According to rev-vdW-DF2, Si3H8 on Si-terminated NbSi2(10-12) with 16.3 F atoms per nm² preadsorbed (simulation cell of 1.53 nm² in the surface plane) (remark: the surface itself rearranges; the layer rearranges into a lower form than its reference; it may split as it lands; the layer has a lower arrangement that the search missed; may include a further rebuilding of the surface) has a shortest bond from adsorbate H to surface Si of 1.73 Å, a longest Si-H bond length within the adsorbate of 1.61 Å and a Si-Si bond length within the adsorbate of 2.35 Å.